{"formula": "Mg-Hf-Ti compound MgHf₂Ti", "sg": "P4/mmm", "xc": "HSE06", "lowest optical phonon at the zone centre (negative if imaginary) [cm⁻¹]": 79.68}
{"formula": "zirconium tungsten molybdenum carbide ZrW₂Mo₂C₅", "sg": "P3m1", "case": "on the lattice of TaW2Mo2C5", "xc": "HISS", "calculated band gap [eV]": 0.00}
{"formula": "Au₂HgGeTe₄", "sg": "I-42m", "case": "+0.5% uniaxial strain along [100]", "xc": "HSE06", "volume [Å³/atom]": 31.6}
{"formula": "calcium nickel fluoride CaNiF₆", "sg": "R-3", "xc": "HSE06", "calculated smallest direct gap [eV]": 4.367}